Simulation summary

crystal  space group  functional  result
HgPoI  C2/m  r2SCAN+SOC  spin-orbit-induced spin splitting in the valence band 0.00 meV; linear-in-k valence-band spin-splitting parameter 0.00 eV Å; CB spin splitting 0.00 meV; spin-splitting parameter α of the conduction band 0.00 eV Å
monoclinic BiO12Sr3V3  C2/m  r2SCAN+SOC  spin-orbit-induced spin splitting in the valence band 0.00 meV; linear-in-k valence-band spin-splitting parameter 0.00 eV Å; CB spin splitting 0.00 meV; spin-splitting parameter α of the conduction band 0.00 eV Å
SrP5  P21  r2SCAN+SOC  spin-orbit-induced spin splitting in the valence band 3 meV; CB spin splitting 6 meV
Sr(SH)Br  P63mc  r2SCAN+SOC  spin-orbit-induced spin splitting in the valence band 0.00 meV; CB spin splitting 0.00 meV
monoclinic Ca3Ce2P6Th  C2/m  r2SCAN+SOC  spin-orbit-induced spin splitting in the valence band 0.00 meV; linear-in-k valence-band spin-splitting parameter 0.00 eV Å; CB spin splitting 0.00 meV; spin-splitting parameter α of the conduction band 0.00 eV Å
triclinic C14H20N2O3S  P-1  r2SCAN+SOC  spin-orbit-induced spin splitting in the valence band 0.00 meV; linear-in-k valence-band spin-splitting parameter 0.00 eV Å; CB spin splitting 0.00 meV; spin-splitting parameter α of the conduction band 0.00 eV Å
triclinic C20H14N4O4  P-1  r2SCAN+SOC  spin-orbit-induced spin splitting in the valence band 0.00 meV; linear-in-k valence-band spin-splitting parameter 0.00 eV Å; CB spin splitting 0.00 meV; spin-splitting parameter α of the conduction band 0.00 eV Å
orthorhombic O2Si  Ama2  r2SCAN+SOC  spin-orbit-induced spin splitting in the valence band 0.00 meV; CB spin splitting 0.00 meV
C13H10Br2N2  C2/c  r2SCAN+SOC  spin-orbit-induced spin splitting in the valence band 0.00 meV; linear-in-k valence-band spin-splitting parameter 0.00 eV Å; CB spin splitting 0.00 meV; spin-splitting parameter α of the conduction band 0.00 eV Å
triclinic C15H12N4  P-1  r2SCAN+SOC  spin-orbit-induced spin splitting in the valence band 0.00 meV; linear-in-k valence-band spin-splitting parameter 0.00 eV Å; CB spin splitting 0.00 meV; spin-splitting parameter α of the conduction band 0.00 eV Å
KNaMgO2  C2/c  r2SCAN+SOC  spin-orbit-induced spin splitting in the valence band 0.00 meV; linear-in-k valence-band spin-splitting parameter 0.00 eV Å; CB spin splitting 0.00 meV; spin-splitting parameter α of the conduction band 0.00 eV Å
CaAcSnN3  Pmmn  r2SCAN+SOC  spin-orbit-induced spin splitting in the valence band 0.00 meV; linear-in-k valence-band spin-splitting parameter 0.00 eV Å; CB spin splitting 0.00 meV; spin-splitting parameter α of the conduction band 0.00 eV Å
monoclinic AgBr6K2Y  P21/c  r2SCAN+SOC  spin-orbit-induced spin splitting in the valence band 0.00 meV; linear-in-k valence-band spin-splitting parameter 0.00 eV Å; CB spin splitting 0.00 meV; spin-splitting parameter α of the conduction band 0.00 eV Å
monoclinic ordered Rb0.5Li0.5NO3  C2/c  r2SCAN+SOC  spin-orbit-induced spin splitting in the valence band 0.00 meV; linear-in-k valence-band spin-splitting parameter 0.00 eV Å; CB spin splitting 0.00 meV; spin-splitting parameter α of the conduction band 0.00 eV Å
PbUSn2S6  R3  r2SCAN+SOC  spin-orbit-induced spin splitting in the valence band 22 meV; linear-in-k valence-band spin-splitting parameter 0.18 eV Å; CB spin splitting 56 meV; spin-splitting parameter α of the conduction band 0.27 eV Å
orthorhombic F4LiNaZn  Cmcm  r2SCAN+SOC  spin-orbit-induced spin splitting in the valence band 0.00 meV; linear-in-k valence-band spin-splitting parameter 0.00 eV Å; CB spin splitting 0.00 meV; spin-splitting parameter α of the conduction band 0.00 eV Å
monoclinic AsO3Sr  Cm  r2SCAN+SOC  spin-orbit-induced spin splitting in the valence band 1 meV; CB spin splitting 33 meV
Ag2SnTeO6  C2/m  r2SCAN+SOC  spin-orbit-induced spin splitting in the valence band 0.00 meV; linear-in-k valence-band spin-splitting parameter 0.00 eV Å; CB spin splitting 0.00 meV; spin-splitting parameter α of the conduction band 0.00 eV Å
Sr2ScSbO6  C2/m  r2SCAN+SOC  spin-orbit-induced spin splitting in the valence band 0.00 meV; linear-in-k valence-band spin-splitting parameter 0.00 eV Å; CB spin splitting 0.00 meV; spin-splitting parameter α of the conduction band 0.00 eV Å
cubic AlIrMgTi  F-43m  r2SCAN+SOC  spin-orbit-induced spin splitting in the valence band 0.00 meV; linear-in-k valence-band spin-splitting parameter 0.07 eV Å; CB spin splitting 0.00 meV
tetragonal LiMgPSe4  I-4  r2SCAN+SOC  spin-orbit-induced spin splitting in the valence band 0.00 meV; linear-in-k valence-band spin-splitting parameter 0.05 eV Å; CB spin splitting 0.00 meV
monoclinic C13H16N2O2  Cc  r2SCAN+SOC  spin-orbit-induced spin splitting in the valence band 0.00 meV; CB spin splitting 0.00 meV
trigonal Br6CdKTl  P312  r2SCAN+SOC  spin-orbit-induced spin splitting in the valence band 0.00 meV; CB spin splitting 0.00 meV
NaCaTaO4  Cmcm  r2SCAN+SOC  spin-orbit-induced spin splitting in the valence band 0.00 meV; linear-in-k valence-band spin-splitting parameter 0.00 eV Å; CB spin splitting 0.00 meV; spin-splitting parameter α of the conduction band 0.00 eV Å